With HSE06, we obtain for RbHgGeF6 [P-1] a calculated band gap of 5.49 eV. Calculations on rhombohedral BiCrS3 [#161] with r²SCANh yield a band gap by r2SCANh of 0.86 eV and an excess of the least direct gap over the band gap by r2SCANh of 0.24 eV.